Cr2AsO6 (P42/mnm) by r2SCAN -> total magnetic moment per atom 0.56 μ_B/atom
HfZrOs2 (Fm-3m) by r2SCAN -> density ρ 15.60 g/cm3, signed distance to the hull of all other phases (positive above) 2 meV/atom, atomisation energy per atom 7.77 eV per atom, DOS at the Fermi level 0.14 per eV per atom
CoO3Tc (R3) by r2SCAN -> density ρ 6.41 g/cm3, signed distance to the hull of all other phases (positive above) 73 meV/atom, atomisation energy per atom 5.31 eV per atom
A-neodymium sesquioxide by r2SCAN -> formation energy from the elements -3.63 eV per atom; vs experimental value: formation enthalpy = -435 kcal/mol (298 K)